First-principles data

hexagonal Zr4AlC3 in P6_3/mmc, #194, dilute Yb solute by DFT (r2SCAN) → ytterbium heat of solution 0.32 eV, enthalpy of solution of Yb at saturation 0.67 eV, relaxation volume of the Yb solute 4.6 Å3